When tin incorporated on the silver sublattice ($\mathrm{Sn_{Ag}}$) in orthorhombic AgCNS (1 in 8) is calculated with AM05 (remark: doubtful: it includes the strain energy of another functional's geometry), the substitution energy is 1.03 eV.

When Mg$_{4}$Sc$_{6}$HfZr (space group I4/mmm, tetragonal) is calculated with PBEsol, the formation energy is -0.03 eV/atom.

When In$_{2}$Ga$_{2}$P$_{3}$As(11-20) surface (space group P3m1, trigonal) (6.0 Å film) is calculated with HSE06, the surface energy is 0.59 J/m2.

We ran HSE06 on the (110) surface of LaYNiCu (space group F-43m) (9.8 Å film) and found that its density of states within about 0.2 eV of the Fermi level is 0.672 states/eV per atom.

We ran rVV10 on TiSiNbGe$_{3}$ (space group C2, monoclinic) and found that its calculated band gap is 0.00 eV.

When Sc$_{4}$ZrRu$_{5}$(110) surface (space group P4/mmm, tetragonal) (4.5 Å film) is calculated with r2SCAN+SOC (remark: doubtful: it includes the strain energy of another functional's geometry), the surface energy is 2.05 J/m2.

When silicon incorporated on the platinum sublattice ($\mathrm{Si_{Pt}}$) in L10 NiPt (space group P4/mmm, tetragonal) (1 in 16) is calculated with r2SCAN (remark: doubtful), the substitution energy is -0.90 eV.

When a neutral silicon vacancy defect ($\mathrm{Vac_{Si}}$) in D03 Mn$_{3}$Si (32-atom cell) is calculated with r2SCAN (remark: doubtful), the density of states within about 0.4 eV of the Fermi level is 0.779 states/eV per atom.

We ran mBEEF on ZrV$_{2}$Ru$_{3}$(110) surface (space group P4/mmm, tetragonal) (6.3 Å film) and found that its work function is 4.47 eV.

When K$_{2}$CdGeSe$_{4}$(001) surface (space group I-42m, tetragonal) (10.2 Å film) is calculated with r2SCAN, the ionization energy is 5.46 eV.

We ran PET-OMat-S (machine-learned potential) on Rh$_{3}$Ga(111) surface (space group Pm-3m, cubic) (10.9 Å film) and found that its surface energy is 1.54 J/m2.

When strontium substituting for potassium in cubic K2ScRuO6 (space group No. 225) (1 in 8) is calculated with r2SCAN, the lattice constant a is 7.951 Å, the mean distance from the doped site to its 12 nearest neighbours is 2.764 Å and the change in volume per atom is -0.032 %.

When TiTaMo$_{2}$(110) surface (space group Cmcm, orthorhombic) (10.3 Å film) is calculated with EAM (force field), the surface energy is 2.60 J/m2.

When tin incorporated on the aluminum sublattice ($\mathrm{Sn_{Al}}$) in Ti$_{6}$RuAlC$_{4}$ (space group P-6m2, hexagonal) (1 in 4) is calculated with HSE06, the density of states within about 0.4 eV of the Fermi level is 0.286 states/eV per atom.

When a neutral iron-on-chromium antisite defect ($\mathrm{Fe_{Cr}}$) in CrFeNi$_{6}$ (space group P4/mmm, tetragonal) (32-atom cell) is calculated with PBEsol+DMFT, the largest lasting moment of a d shell in the paramagnet is 2.777 μB and the largest instantaneous moment of a d shell is 3.270 μB.

When germanium incorporated on the silicon sublattice ($\mathrm{Ge_{Si}}$) in TaMn$_{2}$Si (space group Fm-3m, cubic) (1 in 8) is calculated with HSE06 (remark: doubtful: the cells may be in different spin or electronic states, so their differences needn't come from the stated change), the density of states within about 0.4 eV of the Fermi level is 0.233 states/eV per atom and the largest spin moment on one atom is 0.729 μB.